Computed values

Task: estimate the DFT-r2SCAN result for an O vacancy with added 2 H near the interface of amorphous Al2O3 on amorphous InGaZnO4 (6.4 Å into the amorphous InGaZnO4 from interface 1) (remark: one site in one model; the defect moves or rebonds away from this site; a lower structure may be missing; includes a wider rearrangement of the stack; not checked against measurements).
Answer: binding energy (positive if bound) relative to 2 free H atoms (charge +2 before and after) 4.91 eV

Q: What does DFT-HSE06 give for O vacancy decorated with 2 H atoms near the amorphous SiO2/amorphous InGaZnO4 interface (d_int = 1.6 Å (in a-SiO2, from interface #1)) (remark: one site in one model; the passivant doesn't stay bonded at the defect; includes a wider rearrangement of the stack; its depth differs with its charge; not checked against measurements)?
A: The binding energy (positive if bound) relative to 2 free H atoms (Fermi level at the VBM of amorphous InGaZnO4) is 10.29 eV and the binding energy (positive if bound) relative to 2 free H atoms (Fermi level at mid-gap of amorphous InGaZnO4) is 7.67 eV.